r2SCAN run on AgGaB4S8 (P-4) finished: volume = 16.1 A^3/atom
r2SCAN run on LiMgPdSn-type MnFeCoGe finished: ρ = 8.82 g/cm³, E_hull (compound itself excluded from the hull) = 129 meV/atom, cohesive energy per atom = 4.20 eV/atom, total DOS at the Fermi energy = 0.48 per eV per atom
r2SCAN run on K2NiP2 (Pnma) finished: ρ = 2.71 g/cm³, E_hull (compound itself excluded from the hull) = 92 meV/atom, cohesive energy per atom = 3.12 eV/atom
r2SCAN run on ThCr2Si2-type KNi2Se2 finished: heat of formation = -0.63 eV/atom
r2SCAN run on Ba2RhNbO6 (P4/mmm) finished: heat of formation = -2.63 eV/atom
r2SCAN run on LiSrGaAs2 (I-4m2) finished: magnetization M = 0.00 μB/atom
PBE run on ZrTa3Nb2N3 (Cm) finished: volume = 13.8 A^3/atom
r2SCAN run on Ca2YRuO6 (P21) finished: volume = 12.6 A^3/atom
r2SCAN run on GdScB4C4 (P4/m) finished: ρ = 4.97 g/cm³, E_hull (compound itself excluded from the hull) = 61 meV/atom, cohesive energy per atom = 6.79 eV/atom, total DOS at the Fermi energy = 0.17 per eV per atom
PBEsol run on TlSnF3 (Cm) finished: calculated electronic band gap = 3.04 eV
HSE06 run on NaCuBe2O4 (C2/m) finished: calculated smallest direct gap = 2.38 eV
PBE run on Tl2PdCl4 (P4/mmm) finished: ρ = 4.77 g/cm³, E_hull (compound itself excluded from the hull) = -25 meV/atom, cohesive energy per atom = 2.80 eV/atom
r2SCAN run on GdO (Fm-3m) finished: ρ = 9.94 g/cm³, E_hull (compound itself excluded from the hull) = 139 meV/atom, cohesive energy per atom = 6.39 eV/atom, total DOS at the Fermi energy = 0.37 per eV per atom
r²SCAN+rVV10 run on Li2RhCdSn (R3m) finished: volume = 16.5 A^3/atom
HSE06 run on KAgF2 (P4/mmm) finished: calculated smallest direct gap = 5.16 eV
PBE run on MnOs (P6_3/mmc) finished: ρ = 15.46 g/cm³, cohesive energy per atom = 6.11 eV/atom, total DOS at the Fermi energy = 0.95 per eV per atom